Simulation summary

At the LDA level, Sn incorporated on the Sb sublattice (7-fold site) in Mo3Sb7 [Im-3m, cubic] (doped with 3.57% tin) shows a density of states within about 0.4 eV of the Fermi energy of 0.851 states/eV per atom.

At the r2SCAN level, PdNiGeSi [P2_1/m, monoclinic] shows a density of states within about 0.4 eV of the Fermi energy of 0.320 states/eV per atom.

At the LAK level, Al substituting for Si (site 6 of 7) in W3MoGeSi7 [Pm] (7.14% Al) shows a density of states within about 0.4 eV of the Fermi energy of 0.202 states/eV per atom.

According to PBEsol, Ni6Sn2BiSb [Pmm2] has a density of states within about 0.4 eV of the Fermi energy of 0.517 states/eV per atom.

At the PBE level, BaAu5 [P6/mmm, hexagonal] shows a density of states within about 0.4 eV of the Fermi energy of 0.398 states/eV per atom.

According to r2SCAN, L12 Ni3Pt has a density of states within about 0.4 eV of the Fermi energy of 1.173 states/eV per atom, a spin polarization near the Fermi level of -72.34 % and a maximum site-projected spin moment of 0.873 Bohr magnetons.

According to PBE, RuPtCu2Al4 [Cmm2, orthorhombic] has a density of states within about 0.4 eV of the Fermi energy of 0.097 states/eV per atom.

At the optB88-vdW level, Si incorporated on the As sublattice (site 1 of 2) in Sn4As3 [R-3m, rhombohedral] (on 1 of 12 sublattice sites) (remark: doubtful) shows a density of states within about 0.4 eV of the Fermi energy of 0.351 states/eV per atom.

At the LDA level, Mo incorporated on the W sublattice in TaWN2 [P3m1, trigonal] (doped with 25% molybdenum) shows a density of states within about 0.4 eV of the Fermi energy of 0.603 states/eV per atom.

According to PBEsol, Ti substituting for Nb in TaNbC2 [P4/mmm] (1 in 8) has a density of states within about 0.4 eV of the Fermi energy of 0.339 states/eV per atom.

At the PBE level, In substituting for Nb in TaNbSe2Te2 [P-6m2] (11.1% In) shows a density of states within about 0.4 eV of the Fermi energy of 0.627 states/eV per atom.

At the PBEsol level, ThNi2B2C [Fmmm, orthorhombic] shows a density of states within about 0.4 eV of the Fermi energy of 0.506 states/eV per atom.